DFT results

Q: What does r2SCAN+rVV10 on rescaled rev-vdW-DF2 geometries give for substitutional N at a top-layer Al site of the Al/Rh-terminated RhAl(110) surface (optimized geometry has N off its nominal site) (remark: the same calculation in rev-vdW-DF2 missed its lab check on pure metals; metastable, as the impurity lies lower away from the site)?
A: The energy change on replacing one aluminum atom with nitrogen drawn from gaseous NH3 less 3/2 H2, the removed atom going to solid aluminum is 4.80 eV and the solute segregation energy (zero at the corresponding site 4.3 Å deep, negative where this site is more stable) is -1.37 eV.

Task: estimate the rev-vdW-DF2 result for Ru/Si-terminated RuSi(110) (CsCl structure) with one Si atom at a depth of 4.2 Å replaced by C (optimized geometry has C off its nominal site) (remark: this method missed its lab check on pure metals).
Answer: ΔE for host + CH4(g) → host with C in place of one Si + 2 H2(g) + Si(s) 4.01 eV